Q: What does WC give for the (100) surface of hafnium germanate in P$\bar{4}$2$_1$m (9.2 Å film)?
A: The CBM depth below vacuum is 4.26 eV.

Task: estimate the DFT-HSE06 result for Ca$_3$In$_4$Ni$_4$ in I$\bar{4}$3m.
Answer: electronic DOS in a window of about ±0.4 eV centered on the Fermi energy 0.440 states/eV per atom

Task: estimate the DFT-r2SCAN result for AsGa$_2$InSb$_2$ in Cm.
Answer: cell length a 14.35 angstrom, unit-cell parameter b 4.321 angstrom, c-axis lattice parameter 6.121 angstrom, density 5.529 g/cc, mean nearest-neighbor separation 2.569 angstrom and cell angle beta (conventional cell) 115.0 deg

Q: What does DFT-PBEsol give for a Ru dopant on a Fe site (Ru$_{\mathrm{Fe}}$) in Al$_2$FeLiO$_6$ in C2/m (1 in 5) (remark: not the ground state; doubtful)?
A: The theoretical largest gap near E$_F$ is 0.233 eV.

Task: estimate the MACE-MPA-0 (machine-learned potential) result for the (100) surface of Mg2IrSi2 in P4/mbm (6.2 Å film).
Answer: specific surface energy 1.12 J/m^2

Task: estimate the DFT (LDA) result for a sheet of ScTl5S4 in C2/m (2 layers) (remark: doubtful: the cells may differ in a second way, such as a distortion that only some of them made, so their differences needn't come from the stated change).
Answer: VBM depth below vacuum 4.63 eV

Task: estimate the DFT-r2SCAN result for Ba3In2Bi4 in C2/m.
Answer: average bond length from Bi to its 3 closest atoms 3.171 angstrom

Q: What does DFT-PBEsol give for neutral antisite Sc on the Zn sublattice (Sc$_{\mathrm{Zn}}$) in OSc$_3$Zn in Pm$\bar{3}$m (40-atom cell)?
A: The electronic DOS in a window of about ±0.4 eV centered on the Fermi energy is 0.671 states/eV per atom.

Task: estimate the r²SCAN+SOC result for cubic BaMoO$_3$.
Answer: electronic DOS in a window of about ±0.4 eV centered on the Fermi energy 0.385 states/eV per atom

Task: estimate the r²SCAN+SOC result for Y8C3N in R-3m.
Answer: electronic DOS in a window of about ±0.4 eV centered on the Fermi energy 0.686 states/eV per atom

Q: What does DFT-HSE06 give for a S dopant on a Se site (S$_{\mathrm{Se}}$) in In$_3$Se$_2$ in R$\bar{3}$m (1 in 14)?
A: The electronic DOS in a window of about ±0.4 eV centered on the Fermi energy is 0.198 states/eV per atom.

Q: What does DFT-r2SCAN give for the neutral Ti vacancy (V$_{\mathrm{Ti}}$) in HfO$_8$Ti$_2$W in Cmmm (24-atom cell)?
A: The average displacement of first-nearest-neighbor atoms away from the defect site is 0.178 angstrom and the largest displacement of a host atom is 0.260 angstrom.

Q: What does DFT-HSE06 give for the (101) surface of CaSr$_5$ in P4/mmm (13.2 Å film)?
A: The WF is 2.48 eV.

Q: What does r²SCAN+rVV10 give for a Fe dopant on an Ir site (Fe$_{\mathrm{Ir}}$) (13-fold site) in BIr$_6$Ti$_2$ in P4/mmm (1 in 24) (remark: doubtful: it includes the strain energy of another functional's geometry)?
A: The energy of substitution is 0.78 eV.

Q: What does DFT-r2SCAN give for Ca$_5$O$_6$Zn in C2/m (remark: doubtful)?
A: The directionally averaged hole effective mass (harmonic mean) is 1.251 mₑ.

Task: estimate the PET-MAD-S 1.6 (machine-learned potential) result for neutral antisite Br on the Nb sublattice (Br$_{\mathrm{Nb}}$) in Br$_5$Fr$_2$NbSe in I4mm (36-atom cell, from the pure elements).
Answer: defect formation enthalpy ΔH$_f$ 7.03 eV

Task: estimate the rev-vdW-DF2 result for the (100) surface of Pt4Pd4Bi in I4/mmm (16.9 Å film) (remark: doubtful: it includes the strain energy of another functional's geometry).
Answer: specific surface energy 1.96 J/m^2

Task: estimate the DFT-HSE06 result for Hf substituting for Ti in NiAs-type TiSe in P63/mmc (1 in 18).
Answer: energy of substitution 0.12 eV

Q: What does DFT (LDA) give for a sheet of InGa5Se5S in Cm (1 layer)?
A: The CBM effective mass is 0.15 mₑ.

Q: What does DFT (LDA) give for the (110) surface of TaPd in P4/mmm (9.8 Å film) (remark: doubtful: it includes the strain energy of another functional's geometry)?
A: The specific surface energy is 2.75 J/m^2.

Task: estimate the DFT (LDA) result for an Al dopant on a Sn site (Al$_{\mathrm{Sn}}$) (site 2 of 2) in Ru$_4$ScSn$_3$ in I4/mmm (1 in 12) (remark: doubtful: it includes the strain energy of another functional's geometry).
Answer: energy of substitution -0.79 eV

Q: What does PBEsol+DMFT give for a Ni dopant on a Cu site (Ni$_{\mathrm{Cu}}$) in AlCuPtRh in F$\bar{4}$3m (1 in 8)?
A: The maximum dynamically screened moment of a d shell in the paramagnetic state is 0.679 Bohr magnetons and the maximum equal-time d-shell moment is 1.131 Bohr magnetons.

Task: estimate the DFT (LDA) result for Mo2VO6 in P42/mnm.
Answer: electronic DOS in a window of about ±0.4 eV centered on the Fermi energy 0.522 states/eV per atom, spin polarization around the Fermi energy 31.35 % and maximum local spin moment 0.931 Bohr magnetons

Q: What does AM05 give for Ge substituting for N (site 5 of 6) in BaN6 in P21/m (1 in 48)?
A: The theoretical HOMO-LUMO gap is 0.286 eV.

Task: estimate the DFT-PBEsol result for the (001) surface of Co3PdNi in Cmcm (6.0 Å film).
Answer: specific surface energy 2.17 J/m^2

Task: estimate the DFT-HSE06 result for a Hg dopant on an Al site (Hg$_{\mathrm{Al}}$) in AgAlZr in P6$_3$/mmc (1 in 12).
Answer: energy of substitution 0.62 eV

Task: estimate the DFT-PBEsol result for neutral antisite Ga on the Au sublattice (Ga$_{\mathrm{Au}}$) (8-fold site) in Au$_8$Ga$_2$Sb in P$\bar{1}$ (33-atom cell, from the pure elements).
Answer: defect formation enthalpy ΔH$_f$ 0.29 eV

Task: estimate the DFT-PBEsol result for a neutral Cu interstitial defect (Cu$_{\mathrm{i}}$) in La$_6$O$_{12}$Ta in R$\bar{3}$ (38-atom cell).
Answer: electronic DOS in a window of about ±0.4 eV centered on the Fermi energy 0.036 states/eV per atom, spin polarization around the Fermi energy -2.74 %, total magnetization of the cell 1 Bohr magnetons and maximum local spin moment 0.468 Bohr magnetons

Task: estimate the DFT-PBEsol result for a C dopant on a P site (C$_{\mathrm{P}}$) in CuPZr$_4$ in P4/mcc (1 in 4).
Answer: electronic DOS in a window of about ±0.4 eV centered on the Fermi energy 0.938 states/eV per atom

Task: estimate the HLE17 result for ordered Sc$_2$Se$_{1.5}$Te$_{1.25}$S$_{0.25}$ in Pm.
Answer: theoretical VBM–CBM gap 0.92 eV

Task: estimate the DFT-r2SCAN result for NbPtCu in P-6m2.
Answer: electronic DOS in a window of about ±0.4 eV centered on the Fermi energy 0.587 states/eV per atom

Q: What does DFT-r2SCAN give for a N dopant on an O site (N$_{\mathrm{O}}$) in ILaNa$_2$O$_6$ in R$\bar{3}$ (1 in 18)?
A: The theoretical largest gap near E$_F$ is 1.312 eV and the theoretical HOMO-LUMO gap is 1.312 eV.